DFT results

## HfTi2Ir2PdZnIn2 in Amm2
WC results
remark: doubtful: it includes the strain energy of another functional's geometry
formation energy: -0.58 eV/atom

## ordered SrBa1.5Ca0.5NSb in Fmmm
GGA-PBEsol results
formation energy: -0.93 eV/atom